Compound; System; Method; Remark; XPS chemical shift of Ti 2p3/2 from the substrate component [eV]
anatase TiO2(001) hydroxylated to 4.7 terminal OH groups/nm²; "surface Ti atom (bonded to 4 O, and to O of the adsorbate; 1.6 Å below the adsorbate-free surface's top heavy atom) beside the adsorbed product of the step OH* + HCOOH → O2CH* + H2O, adsorption density 0.78 nm⁻²"; PBEsol ΔSCF on r2SCAN+rVV10 geometries; "the real surface's full reconstruction is left out; the product may have lower forms; less sure for a transition metal in a compound"; -0.33